Computed values

With HSE06, we obtain for YBi2RuO8 (Cmmm) a calculated energy band gap of 0.00 eV.
Experiment gives Bi12SiO20 (I23) a band gap of 3.25 eV (300 K, photocurrent excitation). With HSE06, we obtain for sillenite Bi12SiO20 a calculated energy band gap of 3.91 eV.